Simulation summary

We ran HSE06 ΔSCF on an O atom (bonded to 1 H at 0.97 Å, 1 Ga at 1.81 Å and 1 Zn at 2.05 Å; bonded to the added H; 5.9 Å into the amorphous InGaZnO4 from the interface) at an O vacancy with added 2 H (charge +4; 5.5 Å into the amorphous InGaZnO4 from the interface) in a stack of amorphous HfO2 on amorphous InGaZnO4 (remark: atoms' shifts narrowly missed their lab check; one small model of the interface; includes a wider rearrangement of the stack; atoms move off their sites; the passivant doesn't stay bonded at the defect) and found that its O 1s BE shift vs. the same atom without the defect is 2.08 eV.